{"compound": "[Sn(HPO4)(H2O)3] in aqueous solution", "system": "distorted seesaw, singlet, ligand bound by 1 phosphoryl O, protonated at phosphoryl O; ligand, in any protonation state: phosphate", "method": "ωB97M-V/SMD//B3LYP-D4 with no outer waters", "intrinsic atomic orbital charge on Sn [e]": 1.19, "intrinsic atomic orbital charge on the HPO4 ligand [e]": -1.45, "mean intrinsic atomic orbital charge per water ligand [e]": 0.09, "intrinsic atomic orbital charge on the most positive H [e]": 0.428}
{"compound": "[Sn(OH)3(H2O)3]⁺(aq)", "system": "octahedral, singlet", "method": "ωB97M-V/SMD//B3LYP-D4 with no outer waters", "intrinsic atomic orbital charge on Sn [e]": 2.00, "mean intrinsic atomic orbital charge per hydroxide ligand [e]": -0.54, "mean intrinsic atomic orbital charge per water ligand [e]": 0.20, "intrinsic atomic orbital charge on the most positive H [e]": 0.450}
{"compound": "[SnF2(OH)]⁻ dissolved in water", "system": "trigonal pyramidal, singlet", "method": "ωB97M-V/SMD//B3LYP-D4 with no outer waters", "intrinsic atomic orbital charge on Sn [e]": 1.12, "mean intrinsic atomic orbital charge per F ligand [e]": -0.73, "intrinsic atomic orbital charge on the hydroxide ligand [e]": -0.65, "intrinsic atomic orbital charge on the most positive H [e]": 0.373}
{"compound": "[SnF4(H2O)2] in aqueous solution", "system": "octahedral, singlet", "method": "ωB97M-V/SMD//B3LYP-D4 with no outer waters", "intrinsic atomic orbital charge on Sn [e]": 2.17, "mean intrinsic atomic orbital charge per F ligand [e]": -0.65, "mean intrinsic atomic orbital charge per water ligand [e]": 0.22, "intrinsic atomic orbital charge on the most positive H [e]": 0.458}
{"compound": "[SnF4(OH)2]²⁻ anion in water", "system": "octahedral, singlet", "method": "ωB97M-V/SMD//B3LYP-D4 with no outer waters", "intrinsic atomic orbital charge on Sn [e]": 2.06, "mean intrinsic atomic orbital charge per F ligand [e]": -0.71, "mean intrinsic atomic orbital charge per hydroxide ligand [e]": -0.61, "intrinsic atomic orbital charge on the most positive H [e]": 0.384}
{"compound": "Sn(NH3)(H2O)5²⁺ (aq)", "system": "distorted pentagonal pyramidal, singlet", "method": "ωB97M-V/SMD//B3LYP-D4 with no outer waters", "intrinsic atomic orbital charge on Sn [e]": 1.16, "intrinsic atomic orbital charge on the ammonia ligand [e]": 0.28, "mean intrinsic atomic orbital charge per water ligand [e]": 0.11, "intrinsic atomic orbital charge on the most positive H [e]": 0.427}